Simulation summary

DFT (PBEsol) predicts that LiCaZrAu (space group F-43m, #216) (remark: without LO-TO splitting) has a highest optical phonon frequency at Γ of 324 cm^-1.

DFT (PBEsol) gives Y<sub>2</sub>Ga (space group I4/mmm, #139) (remark: without LO-TO splitting) a highest optical phonon frequency at Γ of 154 cm^-1.

PBEsol+D3 gives Cs<sub>2</sub>CdO<sub>2</sub> (space group I4/mmm, #139) (remark: without LO-TO splitting) a highest optical phonon frequency at Γ of 630 cm^-1.

hybrid DFT (HSE06) predicts that TaNi<sub>3</sub> (space group Pm-3m, #221) (remark: without LO-TO splitting) has a highest optical phonon frequency at Γ of 241 cm^-1.

DFT (r2SCAN) gives AgSbO3 (space group C2/m) (remark: without LO-TO splitting) a highest optical phonon frequency at Γ of 653 cm^-1.

DFT (PBEsol) predicts that Rb2NaInBr4 (space group P2/m) (remark: without LO-TO splitting) has a highest optical phonon frequency at Γ of 125 cm^-1.

SOGGA gives TlAt (space group Fm-3m, #225) (remark: without LO-TO splitting) a highest optical phonon frequency at Γ of 50 cm^-1.

DFT (PBEsol) gives Sr<sub>2</sub>Se<sub>3</sub> (space group I4<sub>1</sub>md, #109) (on the lattice of Ba2Se3) (remark: without LO-TO splitting) a highest optical phonon frequency at Γ of 248 cm^-1.